Computed values

tetragonal CaCe2UO8 (space group I4/mmm) / DFT-HSE06 / formation energy from the elements: -3.36 eV per atom
Hg2CdZnSe4 (space group I-42m) / DFT-HSE06 / formation energy from the elements: -0.56 eV per atom
hexagonal Pr2Ni17 (space group P6_3/mmc) / DFT-r2SCAN / formation energy from the elements: -0.12 eV per atom
monoclinic ordered Rb0.5Li0.5Sn (space group C2/c) / r2SCAN+rVV10 / formation energy from the elements: -0.27 eV per atom
Ta3N2 (space group R-3c) / DFT-r2SCAN / formation energy from the elements: -1.06 eV per atom
monoclinic NiPtSi2 (space group P2_1/m) / DFT-r2SCAN / formation energy from the elements: -0.59 eV per atom
Ca5As2O2 (space group Ima2) / DFT-r2SCAN / formation energy from the elements: -2.17 eV per atom
triclinic BiTeOF7 (space group P-1) / DFT-HSE06 / formation energy from the elements: -2.04 eV per atom
rhombohedral BiInF6 (space group R-3) / r2SCAN+rVV10 / formation energy from the elements: -2.68 eV per atom
trigonal NiPtBi2 (space group P-3m1) / r2SCAN+rVV10 / formation energy from the elements: -0.14 eV per atom
2H-GaAs / r2SCANh / formation energy from the elements: -0.47 eV per atom; vs experiment: GaAs (F-43m): formation enthalpy -71 kJ/mol (298 K)
tetragonal ordered Cs1.5Li0.5Ge2O5 (space group P-42_1m) / DFT-HSE06 / formation energy from the elements: -1.82 eV per atom